RPBE on r2SCAN geometries predicts that substitutional Ga on the Nb site in amorphous NbN (averaged over sites) (remark: not checked against measurements; a learned potential made the glass; some hops end in hardly any well; some hops differ from the host atom's; only 2 sites gave a value; sites were chosen for an easy hop of the host's atom) has a vacancy-mechanism activation energy referenced to Nb self-diffusion, ΔE$_m$ − E$_b$ with E$_b$ positive for attraction of -1.27 eV. RPBE on r2SCAN geometries gives substitutional Ir on the Nb site in amorphous NbN (averaged over sites) (remark: not checked against measurements; a learned potential made the glass; some hops end in hardly any well; some hops don't start from their lowest state; sites were chosen for an easy hop of the host's atom) a vacancy-mechanism activation energy referenced to Nb self-diffusion, ΔE$_m$ − E$_b$ with E$_b$ positive for attraction of 0.39 eV.